First-principles data

Crystal; System; Functional; Remark; Result
pristine GaN(10-10); "C atom (in C5HF6O2; bonded to O and 2 C, and to N of the surface) of reacted hexafluoroacetylacetone (enol) (split into C5HF6O2 (on Ga and N) and H (on N)), coverage 1.01 × 10¹⁴ cm⁻²"; r²SCAN ΔSCF on r²SCAN+rVV10 geometries; "not checked against measurements; other products may be lower"; "C 1s core-electron binding energy (CEBE) shift relative to C attached to O and 2 C in hexafluoroacetylacetone vapor, with heavy neighbors 1.23, 1.43 and 1.54 Å away -1.87 eV; initial-state part of the C 1s shift (relative to C bonded to O and 2 C in gaseous Hhfac, 1.23, 1.43 and 1.54 Å from its heavy neighbours) -0.24 eV; final-state (screening) part of the C 1s shift (relative to C bonded to O and 2 C in gaseous Hhfac, 1.23, 1.43 and 1.54 Å from its heavy neighbours) -1.63 eV"
Ru(0001) surface with a 1/4 ML p(2×2) oxygen adlayer in hcp hollow sites; "C atom (bonded to H and 2 C; one of 4 alike) of intact adsorbed NiCp2, coverage 0.99 × 10¹⁴ cm⁻²"; r²SCAN ΔSCF on r²SCAN+rVV10 geometries; "not checked against measurements; partly dissociated, with a bond stretched by over 18%"; "shift in C 1s core ionisation energy (binding energy plus adsorbate-free surface work function) relative to carbon attached to 4 H in CH4 gas -2.31 eV; C 1s binding-energy shift excluding final-state relaxation, with the pre-adsorption surface work function added (reference: C bonded to 4 H in gas-phase CH4) 1.65 eV; final-state (FS) term of the C 1s CLS (ref. C bound to 4 H in CH4 gas, adsorbate-free surface WF added) -3.96 eV"
monoclinic HfO2(-111) hydroxylated to 2.3 bridged and 2.3 terminal OH groups/nm²; "C atom (in C5H5Hf; bonded to H, 2 C and Hf; one of 5 alike) of the adsorbed product of the step O-H* + (O)2Hf(C5H5)(NMe2)* → (O)3Hf(C5H5)* + HNMe2 (earlier: HfCp(NMe2)3 binds at O-H and loses NMe2 as HNMe2, then the grafted group loses NMe2 as HNMe2 to another O-H), coverage 0.76 × 10¹⁴ cm⁻²"; PBEsol ΔSCF on r²SCAN+rVV10 geometries; "not checked against measurements; the product may have lower forms"; C 1s BE shift from gas-phase CpHf(NMe2)3 (reference atom: C bonded to H, 2 C and Hf) 0.12 eV
α-Al2O3 (0001) (hydroxylated, bridging OH: 15.3 nm⁻²); "C atom (in CH2Al; bonded to 2 H and Al) of the adsorbed product of the step O-AlMe2* → O-Al(CH2)* + CH4 (earlier: AlMe3 monomer binds at O-H and loses Me as CH4), coverage 0.73 × 10¹⁴ cm⁻²"; HSE06 ΔSCF on r²SCAN+rVV10 geometries; "not checked against measurements; the product may have lower forms"; C 1s core-level shift (CLS) referenced to C coordinated by 3 H and Al in the free AlMe3 molecule -4.85 eV
α-cristobalite SiO2(101) surface with 4.9 single silanol groups per nm²; "C atom (bonded to H and 2 C; one of 3 alike) of intact adsorbed Sc(MeCp)3, coverage 0.61 × 10¹⁴ cm⁻²"; PBEsol ΔSCF on r²SCAN+rVV10 geometries; "not checked against measurements; partly dissociated, with a bond stretched by over 18%"; core-level C 1s binding-energy shift (relative to C bonded to H, 2 C and Sc in gaseous Sc(MeCp)3, a mean over 3 such atoms) -0.94 eV
β-Si3N4(0001) with 6.0 NH2 and 6.0 NH per nm²; "C atom (in a molecule with no bond to the surface; bonded to H and 2 C) of intact adsorbed 2,2,6,6-tetramethyl-3,5-heptanedione (enol), coverage 0.67 per nm²"; HSE06 ΔSCF on r²SCAN+rVV10 geometries; not checked against measurements; core-level C 1s binding-energy shift (relative to C bonded to H and 2 C in gaseous Hthd) -0.63 eV
ZnO(10-10) (wurtzite, clean surface); "C atom (in C2H6In; bonded to 3 H and In; one of 2 alike) of the adsorbed product of the step InMe3 → InMe2* + Me*, coverage 0.75 × 10¹⁴ cm⁻²"; PBEsol ΔSCF on r²SCAN+rVV10 geometries; "not checked against measurements; the product may have lower forms"; C 1s BE shift relative to C coordinated to 3 H and one In in trimethylindium (TMI) vapor -0.37 eV
fully F-covered Si(111) (one terminal F per top Si); "C atom (bonded to H, N and C; one of 2 alike) of intact adsorbed pyridine, coverage 0.87 × 10¹⁴ cm⁻²"; PBEsol ΔSCF on r²SCAN+rVV10 geometries; "not checked against measurements; an idealized termination; less sure, as electrons probably drifted into a level that the hole pulls down"; C 1s chemical shift relative to C bonded to H, N and another C in gas-phase pyridine 1.00 eV